Calculated properties

RPBE//r²SCAN+rVV10 gives the reaction Hf(C2H5)* + F* + Zn(C2H5)2(g) → Hf(C2H5)2* + ZnF(C2H5)(g) at a top Hf atom (originally bonded to 6 F) on amorphous HfOF2 (1.39 nm² cell) (remark: not checked against measurements; a state may be metastable; one site of one small amorphous model) a reaction energy of the ligand's uptake of 1.93 eV.
PBEsol gives polar orthorhombic (Pca21) ZrO₂ with Ca on 6.25% of the cation sites and Nb on 12.5% of the cation sites (stress-free cell, one SQS of composition Zr₂₆Nb₄Ca₂O₆₄, uniform +P to -P reversal, polar ↔ spacer layers) (remark: the same calculation in r2SCAN+rVV10 missed its lab check; real films switch at far lower fields) an intrinsic coercive field from the path's steepest slope (forward) of 8.0 MV/cm and an intrinsic coercive field from the path's steepest slope (backward) of 9.0 MV/cm.
RPBE on r²SCAN geometries predicts that a neutral Rh vacancy (VRh) in cubic rhodium aluminide (RhAl) in Pm3̄m, No. 221 (chemical-potential range limited by precipitation of the pure elements or by vacancies forming spontaneously, without other compounds as competing phases) (remark: not checked against measurements) has a formation energy (Rh-rich) of 1.59 eV and a formation energy (Al-rich) of 0.00 eV.
a mean-field microkinetic model on optB88-vdW//rev-vdW-DF2 (worse than guessing on published processes) gives thermal ALD of Rh on Rh(100) from Rh(acac)(CO)2, then H2 (doses: 10 Pa for 2 s then 100 Pa for 10 s, with 5 s purges, acac: acetylacetonate) (remark: this model missed its lab check; the model has no sink for the precursor's carbon, so any that stays limits growth; saturation is unsure, as dense layers rebuild the surface; self-limited growth, with solid C favoured) a net Rh growth per cycle (200 °C) of 2.6 atoms/nm², a net Rh growth per cycle (300 °C) of 2.5 atoms/nm² and a net Rh growth per cycle (400 °C) of 2.2 atoms/nm².
binary-encounter-Bethe (BEB) theory on Hartree-Fock orbitals with an ωB97M-V threshold predicts that gaseous Ru(EtCp)Et(CO) (name: carbonyl(ethyl)(ethylcyclopentadienyl)ruthenium) (remark: not checked against measurements) has an electron-impact ionization rate coefficient (Maxwellian electrons, kT = 2 eV) of 1.3e-15 m³/s.
RPBE//r²SCAN+rVV10 predicts that the reaction SiH2Cl2(g) → SiHCl2* + H* (dissociative adsorption; SiHCl2 goes to the B atom and H to the Ge atom) at the two atoms of one dimer (bare Ge and bare B) on bare Ge(001)-2×1 surface (periodic surface cell, 2.56 nm²) (remark: r2SCAN+rVV10 missed its lab check on barriers; a higher saddle may lie on the way; one fragment hasn't reached its own site; the saddle covers only a later part of the step) has an activation barrier (from the start of the path) of 0.45 eV and a transition-state energy (relative to the separated reactants) of 0.36 eV.
rev-vdW-DF2//r²SCAN+rVV10 gives the reaction 1/2 Cl2(g) → Cl(surface) on reconstructed clean β-Si₃N₄(0001) surface after adsorption of 4.0 Cl/nm² (1.50 nm^2 surface supercell) (remark: not checked against measurements; a rebuilt layer, which a real surface needn't reach; its edge-sharing tetrahedra may be unusually reactive) a mean reaction energy (from zero up to this coverage) of -2.30 eV and a mean reaction energy (from 2.7 per nm² up to this coverage) of -2.68 eV.
HSE06 ΔSCF on r²SCAN+rVV10 geometries predicts that a Ti atom (in C6H18N3Ti; bonded to 3 N, and to Si of the surface) of the adsorbed product of the step Ti(NMe2)4 → Ti(NMe2)3* + NMe2* on bare Si(100) slab with p(2×2) dimer buckling (coverage 0.85 × 10¹⁴ cm⁻²) (remark: its lab check passed, but had no case like this; its calibration, in a metal, may not carry over; the product may have lower forms; less sure, as electrons probably drifted into a level that the hole pulls down; less sure for a transition metal in a compound) has a core-level Ti 2p3/2 binding energy (from the vacuum level of the adsorbate-free surface, calibrated to one measured line) of 460.50 eV.
r²SCAN+rVV10 predicts that a 4-atom Sn cluster on TiN(111), with a full layer of F in the places of the next N (lowest flat-lying form) (remark: an idealized termination) has a shortest Sn-Sn distance within the cluster of 2.83 Å, a shortest distance to a surface F atom of 3.15 Å, a net Bader charge on the cluster of 0.14 e, a net Hirshfeld spin moment on the cluster of 0.0 μB and an adhesion energy against the free cluster frozen in this shape (positive if bound) of 0.63 eV.
DD-PBE0 on r²SCAN geometries gives an extra Rh in BPSG doped at 3 B and 2 P per 14 Si (charge state +1, EF at midgap, averaged over the lowest-energy site of each cell) (remark: not checked against measurements; the glass is a bond-switching model) a solution energy (against a free Rh atom) of -2.74 eV.
rev-vdW-DF2 gives the band of the Al-O stretch of OH bonded to two Al (one mode per cell) at the reacting site after the step O-HfCl3* + H2O → O-HfCl2(OH)* + HCl (earlier: HfCl4 binds at O-H and loses Cl as HCl) on hydroxyl-terminated α-Al₂O₃(0001) (15.3 μ-OH/nm²) (supercell cross-section 1.4 nm²) (remark: the product may have lower forms) a mean length of the stretching bonds of 1.811 Å.
HSE06 gives a Mg substitutional on Al complexed with a N vacancy (MgAl–VN) in aluminum nitride (AlN) (charge -1, spin 1/2, about Cs symmetry, nucleus: Mg with 3 N at 2.03 to 2.07 Å, part of the defect, 3.0 Å from the atom with the most spin) (remark: the isotropic part lacks core polarization) an isotropic ²⁵Mg hyperfine coupling a of 0.52 MHz and an axial ²⁵Mg hyperfine coupling b (A∥ = a + 2b) of -0.76 MHz.